{"compound": "Mo2NbTaO8", "space_group": "P-1", "method": "PBE", "remark": "doubtful: the cell and its end members may not have kept one structure", "E_mix (ref. TaMoO4 and NbMoO4, both P21/c) [meV/atom]": -1.239}